Q: What does r2SCAN+rVV10 give for InGaSe3 (P61, no. 169)?
A: The mean Bader basin volume (In) is 19.3 Å³, the mean Bader basin volume (Ga) is 14.4 Å³ and the mean Bader basin volume (Se) is 33.0 Å³.